Compound  Space group  Functional  Volume [Å³ per atom]
IrNbO6Sr2  I4/m, No. 87  r2SCAN+rVV10  12.5
AsCd2O6Sc  R-3, No. 148  DFT-HSE06  11.0